Calculated properties

compound & symmetry & case & method & remark & result \\
\hline
substitutional N at the O site in low-density amorphous InGaZnO4 (ρ = 5.24 g/cm³) & - & charge +1, as N bonded to an O, with O bonded to Ga at 1.92 Å, In at 2.49 Å, and N bonded to Ga at 1.95 Å, In at 2.11 Å, In at 2.16 Å & r2SCAN meta-GGA & a learned potential made the glass & interatomic distance of the O–N bond 1.564 angstrom; highest harmonic LVM wavenumber of the defect in a rigid host 735 1/cm; Bader charge of that O -0.93 e; Bader charge of that N -0.93 e \\
gaseous Ru(NH2) & - & name: amidoruthenium & PBE0-D3(BJ)//ωB97X-D3(BJ) & not checked against measurements; a ground state's spin is unsure & adiabatic EA 0.71 eV; anion VDE 0.74 eV \\
wurtzite GaN with 8.33% Gd on the cation sublattice & - & uniform switching path through layered-hexagonal, (0001) film, ε_biax = +2%, one quasirandom Ga44Gd4N48 cell & r2SCAN+rVV10 & 4f levels left out & volume per cation at the transition state 23.14 Å^3; ratio of lattice constants c/a at the transition state 1.488; calculated energy gap (at the transition state) 1.9 eV \\
gas-phase dissociation BH(OiPr) → BH + OiPr & - & - & CCSD(T)//ωB97X-D3(BJ) & not checked against measurements & 0 K bond dissociation energy 5.08 eV \\
rock-salt AlN doped with 16.7 at.% In (cation basis) & - & zero stress, one Al40In8N48 special quasirandom structure (SQS) & DFT (PBEsol) & not checked against measurements & a 4.171 angstrom \\
titanium nitride & Fm-3m, No. 225 & large monolayer-high island on the (100) surface, no reconstruction, equilibrium shape at 0 K from the energies of steps running along [010] and [011] & r2SCAN+rVV10 on rescaled PBEsol geometries & this method missed its lab check & island aspect ratio (maximum width/minimum width) 1.16; island perimeter fraction of [010]-oriented steps 68 %; island perimeter fraction of [011]-oriented steps 32 % \\
C2H5_ads → CH3CH_ads + H_ads on silicon-terminated TaSi2(10-12) & - & - & harmonic transition-state theory on RPBE//rev-vdW-DF2 & - & log10 k_f(200 °C) in s⁻¹ 5.5; log10 k_f(300 °C) in s⁻¹ 6.9; log10 k_f(400 °C) in s⁻¹ 7.8; log10 of the backward rate constant in site⁻¹ s⁻¹ at 300 °C and unit coverages 8.7 \\
aqueous-phase reaction between Si(OH)3(CH2CH3) and HF forming CH3(CH3) and SiF(OH)3 & - & non-ionized species at 1 mol·L⁻¹ in pure water, solvent not modeled explicitly & PBE0-D3(BJ)/SMD//B3LYP-D4 & checked against only a few measurements; the continuum hydrates HF too weakly & G(products) − G(reactants) at 25 °C -134.4 kJ/mol \\
polar orthorhombic (Pca21) Hf0.5Zr0.5O2 with Y on 6.25% of the cation sites and compensating vacancies on 1.56% of the O sites & - & on a (001) polar-phase template at +1% epitaxial strain, in its own energetically favored orientation, one Hf15Zr15Y2O63 quasirandom configuration & r2SCAN+rVV10 & - & effective coordination number of O 3.4; mean O bond length 2.143 angstrom \\
dissociation of gas-phase CHF2CF2⁺ into C2F4⁺ and H & - & parent molecule: 1,1,2,2-tetrafluoroethyl radical & ωB97M-V//ωB97X-D3(BJ) & not checked against measurements & reaction energy for dissociation at 0 K 3.07 eV \\
perovskite CaTiO3 with 1 Mg for Ca in 8 formula units & - & stress-free, space group Pm, pseudocubic axes a ≤ b ≤ c, single domain at 0 K and fixed strain & r2SCAN+rVV10 with PBEsol's Born charges and ε∞ & this method missed its lab check; the cell is polar, so this may be a frozen ferroelectric's response; r2SCAN+rVV10 overestimates undoped CaTiO3's permittivity & minimum principal static relative permittivity 75.9; median eigenvalue of the static permittivity tensor ε_s 177; maximum static dielectric eigenvalue ε_max 209 \\
gaseous MoF3Cl2⁺ & - & singlet, cation of: dichlorotrifluoromolybdenum & ωB97X-D3(BJ) & - & minimum bond angle θ(F–Mo–F) 85 deg; largest ∠F–Mo–F 170 deg \\